Calculated properties

triclinic Nb₂CuO₆ (P1̄)
functional: r²SCAN
remark: without LO-TO splitting
top zone-centre optical mode: 865 cm-1

triclinic Sr₃P₄O₁₃ (P1̄)
functional: r²SCAN
remark: without LO-TO splitting
top zone-centre optical mode: 1248 cm-1

rhombohedral CoBO₃ (R3̄c)
functional: r2SCAN+U
remark: without LO-TO splitting
top zone-centre optical mode: 1291 cm-1

monoclinic TiCoY₂O₆ (P2₁/c)
functional: r2SCAN+U
remark: without LO-TO splitting
top zone-centre optical mode: 692 cm-1

triclinic V₅Nd₄Si₄O₂₂ (P1̄)
functional: r2SCAN+U
remark: has imaginary modes; without LO-TO splitting
top zone-centre optical mode: 1154 cm-1

KGdP2O7·2H2O (P21/c)
functional: r²SCAN
remark: without LO-TO splitting
top zone-centre optical mode: 3732 cm-1

trigonal ZnBaOSe (P3m1)
functional: r²SCAN
remark: without LO-TO splitting
top zone-centre optical mode: 530 cm-1

trigonal GaAgSrF₆ (P3̄1c)
functional: r²SCAN
remark: has imaginary modes; without LO-TO splitting
top zone-centre optical mode: 527 cm-1

Ca2NiTe4O10Cl2 (P-1)
functional: r2SCAN+U
remark: without LO-TO splitting
top zone-centre optical mode: 813 cm-1

rhombohedral MnCaO₃ (R3̄)
functional: r2SCAN+U
remark: without LO-TO splitting
top zone-centre optical mode: 669 cm-1

orthorhombic PtCuY₂Ba₂O₈ (Pnma)
functional: r²SCAN
remark: without LO-TO splitting
top zone-centre optical mode: 680 cm-1

triclinic K₃Ge(OH)S₃·H₂O (P1̄)
functional: r²SCAN
remark: without LO-TO splitting
top zone-centre optical mode: 3348 cm-1